Computed values

- gaseous Mn(CO)2, name: dicarbonylmanganese: CCSD(T)//ωB97X-D3(BJ) (remark: not checked against measurements; spin-contaminated) vertical ionization energy 6.81 eV, vertical electron affinity (VEA) 0.41 eV
- (0001)-oriented β-Si3N4 with surface concentrations of 6.0 × 10¹⁴ NH2/cm² and 6.0 × 10¹⁴ NH/cm², O atom (in O2; bonded to O) of reacted O3 (split into O2 (on Si) and H2NO (with NH2 from the slab, with no bond to the surface)), surface concentration Γ = 0.67 nm⁻²: r2SCAN ΔSCF on r2SCAN+rVV10 geometries (remark: its lab check passed, but had no case like this; other products may be lower; less sure, as electrons probably drifted into a level that the hole pulls down) O 1s XPS peak position on a binding-energy scale zeroed at the adsorbate-free surface's vacuum level and calibrated with one measured line 535.88 eV
- a-GaZnO (Ga:Zn = 1:5), Zn atom (with a share of the trapped electrons; neighbours O at 1.94 and 2.00 Å; nearest metal Zn at 2.43 Å; 2.22 Å from the defect) at an O vacancy holding one H (charge -1; as H on metal; the missing O was bonded to 4 Zn; nearest metals Zn at 1.7 Å, Zn at 2.1 Å, Zn at 2.2 Å, Zn at 2.7 Å and Ga at 3.1 Å): LAK ΔSCF on r2SCAN geometries (remark: not checked against measurements; a learned potential made the glass; it may ionize in a larger cell; metals trap two of the electrons, and in HSE06 such forms are almost never as stable as charge +1; without the cell's charged background, about 0.2 eV higher per unit of positive charge) ΔEB(Zn 2p) with respect to the pristine-film Zn average -0.55 eV
- amorphous SiO2 with 4.1 OH per 100 Å² of surface, reaction O-H* + HfCl4 → O-HfCl3* + HCl at a full inhibitor layer of (3-aminopropyl)triethoxysilane (bound by APTES + H* → SiC7H18NO2* + C2H6O; 1.4 per nm²), 10 Pa gas pressure, 1.45 nm² cell: transition-state theory on rev-vdW-DF2//r2SCAN+rVV10 (remark: not checked against measurements; from a constrained structure, not a true saddle; one patch of a glass that a learned potential made; the products lie above the transition state; the slab has a lower form; with estimated vibrations) lg(r_net / s⁻¹) per site, competing pathways excluded, T = 150 °C 4.1, lg(r_net / s⁻¹) per site, competing pathways excluded, T = 250 °C 3.8, lg(r_net / s⁻¹) per site, competing pathways excluded, T = 350 °C 3.2
- t-HfO2:Ba (P42/nmc) with 3.12% Ba on the cation sublattice and 1.56% charge-compensating V_O on the O sublattice, lattice-matched to the polar phase's (001) plane under -2% biaxial strain, own minimum-energy orientation, cation disorder from a single Hf31BaO63 SQS: DFT (r2SCAN) (remark: not checked against measurements; the tetragonal cell is distorted, and is tetragonal only on average) short lattice constant of the pseudocubic cell 4.932 angstrom, pseudocubic lattice parameter bpc, with apc ≤ bpc ≤ cpc 5.164 angstrom, longest pseudocubic lattice constant 5.184 angstrom
- F-loss channel forming RuF2(NH2)⁻ in DEA to gaseous RuF3(NH2): PBE0-D3(BJ)//ωB97X-D3(BJ) (remark: not checked against measurements; a ground state's spin is unsure) reaction threshold energy from thermochemistry at 0 K 1.65 eV
- Ti(NH2)3-NHTi(NH2)3(aq), before any attack on the bond shown by the dash, its lowest tautomer has a proton moved: B3LYP-D4/C-PCM Ti–N distance to the leaving group 1.759 angstrom
- clean TiN(100), reaction HfCl4 → HfCl3* + Cl* at a full inhibitor layer of pyridine (bound by pyridine → C5H4N* + ½ H2; 4.5 per nm²), 10 Pa gas pressure, 1.78 nm² cell: transition-state theory on rev-vdW-DF2//r2SCAN+rVV10 (remark: not checked against measurements; from a constrained structure, not a true saddle; other bonds change too; the inhibitors move aside, over an unknown barrier; the product can fall back, so it assumes a further step that takes 1 s; the top may be a constrained point on the way into the layer; with estimated vibrations) lg(r_net / s⁻¹) per site, competing pathways excluded, T = 150 °C -19.4, lg(r_net / s⁻¹) per site, competing pathways excluded, T = 250 °C -16.9, lg(r_net / s⁻¹) per site, competing pathways excluded, T = 350 °C -16.3
- low-density amorphous InGaZnO4 (5.53 g/cm³), 24 Ga atoms, quenched, defect-free, sample ID 5: DFT (r2SCAN) (remark: such values missed their lab check; a learned potential made the glass) mean absolute ⁷¹Ga quadrupolar coupling constant C_Q over all sites 17.3 MHz, ⁷¹Ga QCC C_Q (mean magnitude over the 21 atoms with oxygen coordination number 4) 17.5 MHz, ⁷¹Ga QCC C_Q (mean magnitude over the 3 atoms with oxygen coordination number 5) 16.0 MHz
- free pair of neutral iodine and gold atoms, ΔE = E_pair − ΣE_atom, lowest electronic state identified: scalar-relativistic LDA (remark: not checked against measurements) interaction potential at an internuclear distance of 0.9 Å 543.2 eV, interaction potential at an internuclear distance of 1 Å 342.3 eV, interaction potential at an internuclear distance of 1.1 Å 216.1 eV, interaction potential at an internuclear distance of 1.2 Å 136.7 eV, interaction potential at an internuclear distance of 1.3 Å 86.43 eV, interaction potential at an internuclear distance of 1.4 Å 54.38 eV
- N_O in amorphous In-Zn oxide (In:Zn = 1:5), charge +1, as N bonded to an O, with O bonded to Zn at 1.91 Å, Zn at 1.97 Å, In at 2.37 Å, and N bonded to Zn at 1.98 Å, Zn at 1.98 Å, In at 2.17 Å: DFT (r2SCAN) (remark: a learned potential made the glass) bond length d(O-N) 1.551 angstrom, highest harmonic wavenumber of the defect with the host atoms frozen 758 cm^-1, Bader effective charge of that O -0.94 e, Bader effective charge of that N -0.85 e
- aqueous [Au(C2H3N3)(H2O)]⁺, linear, singlet, ligand bound by 1 ring N, protonated at ring N; ligand, in any protonation state: 1,2,4-triazole: B3LYP-D4/C-PCM with no outer waters Au–N(ring) distance 2.012 angstrom, Au–OH₂ distance 2.084 angstrom